Simulation summary

According to DFT-LDA, calcium magnesium molybdenum nitride (CaMgMo₂N₆) (space group P1, triclinic) (remark: doubtful: it includes the strain energy of another functional's geometry) has a formation enthalpy of -0.81 eV/atom.
According to SCAN, YO3 (space group Cmcm) (remark: doubtful: it includes the strain energy of another functional's geometry) has a formation enthalpy of -2.37 eV/atom.
According to SevenNet-l3i5 (machine-learned potential), In₂CN₂O₂ (space group P3̄m1, trigonal) has a formation enthalpy of -0.68 eV/atom.
At the DFT (r2SCAN) level, Zr2Ru3PdSi2Ge (space group Amm2) shows a formation enthalpy of -0.72 eV/atom.
At the DFT (r2SCAN) level, Hf₃ZrAs₄O₂ (space group Amm2, orthorhombic) shows a formation enthalpy of -1.63 eV/atom.
According to SOGGA, strontium palladium arsenide (SrPdAs) (space group P6̄m2, hexagonal) has a formation enthalpy of -0.92 eV/atom.
At the hybrid DFT (HSE06) level, calcium osmium fluoride (CaOsF₆) (space group R3̄m, rhombohedral) shows a formation enthalpy of -2.56 eV/atom.
According to DFT (r2SCAN), SrLaAlO4 (space group I4mm) has a formation enthalpy of -3.45 eV/atom.
According to DFT-LDA, In₂SbAsS₆Se₂ (space group P1, triclinic) (remark: doubtful: it includes the strain energy of another functional's geometry) has a formation enthalpy of -0.21 eV/atom.
According to TPSS, Ge₄SSe₂Te (space group I4̄m2, tetragonal) (remark: doubtful: it includes the strain energy of another functional's geometry) has a formation enthalpy of -0.17 eV/atom.
According to RPA@r²SCAN, Ti4SnC2Se (space group P-6m2) has a formation enthalpy of -0.97 eV/atom.
According to hybrid DFT (HSE06), CdSbO₂Cl (space group C2/m, monoclinic) has a formation enthalpy of -1.14 eV/atom.
According to hybrid DFT (HSE06), NbV₂Ge₂Si₄ (space group Fmm2, orthorhombic) has a formation enthalpy of -0.33 eV/atom.
According to PET-MAD-S 1.6 (machine-learned potential), CdSn₄S₂Te₃ (space group I4/mmm, tetragonal) has a formation enthalpy of -0.32 eV/atom.
At the WC level, the Ca-Zn-Sn compound CaZnSn (space group P6₃/mmc, hexagonal) (remark: doubtful: it includes the strain energy of another functional's geometry) shows a formation enthalpy of -0.54 eV/atom.
According to PET-OMat-S (machine-learned potential), the Zr-Co-Ga compound Zr₃Co₂Ga₃ (space group P6̄2m, hexagonal) has a formation enthalpy of -0.52 eV/atom.
According to rVV10, C6H6N2O2S (space group P-1) has a formation enthalpy of -0.24 eV/atom.
According to PBE+U, cobalt lead fluoride (Co₂PbF₁₀) (space group C2, monoclinic) has a formation enthalpy of -2.16 eV/atom.
At the AM05 level, copper niobium antimonide (CuNb₂Sb₃) (space group P4̄m2, tetragonal) (remark: doubtful: it includes the strain energy of another functional's geometry) shows a formation enthalpy of -0.22 eV/atom.
At the MACE-MPA-0 (machine-learned potential) level, TiRuNi3Co3 (space group Amm2) shows a formation enthalpy of 0.01 eV/atom.
According to r²SCAN+rVV10, Mo2V2S3Te5 (space group P3m1) has a formation enthalpy of -0.58 eV/atom.
At the DFT (PBEsol) level, vanadium nickel phosphide (V₆NiP) (space group P3, trigonal) shows a formation enthalpy of -0.43 eV/atom.
According to hybrid DFT (HSE06), AuSnSb (space group P213) (remark: doubtful: it includes the strain energy of another functional's geometry) has a formation enthalpy of -0.09 eV/atom.
At the DFT (r2SCAN) level, the Pt-Ag-Au-Zn compound Pt₆AgAuZn₄ (space group I4/mmm, tetragonal) shows a formation enthalpy of -0.43 eV/atom.
At the RPA@r²SCAN level, Cu3Sn (space group I4/mmm) shows a formation enthalpy of -0.02 eV/atom. In the lab, Cu3Sn (phase not stated) shows a formation enthalpy of -30.1 kJ/mol.
At the DFT (PBEsol) level, In₂BP₂As (space group Cm, monoclinic) shows a formation enthalpy of -0.02 eV/atom.
At the DFT-LDA level, SnZnGe₂O₆ (space group R3, rhombohedral) (remark: doubtful: it includes the strain energy of another functional's geometry) shows a formation enthalpy of -1.80 eV/atom.
According to MS1, NbAgCu4 (space group F-43m) has a formation enthalpy of 0.06 eV/atom.
At the SCAN+rVV10 level, Zr₂BAs (space group Cmcm, orthorhombic) (remark: doubtful: it includes the strain energy of another functional's geometry) shows a formation enthalpy of -0.87 eV/atom.
According to SOGGA11, gold copper telluride (AuCuTe) (space group Cmcm, orthorhombic) has a formation enthalpy of -0.01 eV/atom.
At the DFT-LDA level, cadmium gallium bismuth oxide (Cd₂GaBiO₆) (space group R3, rhombohedral) (remark: doubtful: it includes the strain energy of another functional's geometry) shows a formation enthalpy of -1.45 eV/atom.
According to DFT (r2SCAN), Ga5NAs4 (space group Imm2) has a formation enthalpy of -0.36 eV/atom.